crystal & space group & case & theory & result \\
\hline
Pd$_{4}$Sr$_{2}$GeAs$_{3}$ & P$\bar{4}$m2 & $\mathrm{v_{Pd}}^{×}$ (site 3 of 3), cell size N$_{atoms}$ = 30 & r2SCAN+rVV10 & average DOS within approximately ±0.4 eV of the Fermi level 0.488 states/eV per atom \\
BiNbMg$_{14}$ & P$\bar{6}$m2 & $\mathrm{v_{Mg}}^{×}$ (next to 10 Mg and 2 Nb), 48-atom simulation cell, with respect to the elemental phases & PET-OMat-S (machine-learned potential) & formation energy 1.4 eV \\
strontium zirconium selenide(010) surface & Pnma & slab thickness = 5.9 Å & PBEsol & theoretical electronic band gap 1.3 eV \\
Mo$_{2}$Si$_{3}$C$_{5}$(010) surface & Imm2 & slab thickness = 7.6 Å & LDA & average DOS within approximately ±0.2 eV of the Fermi level 0.326 states/eV per atom \\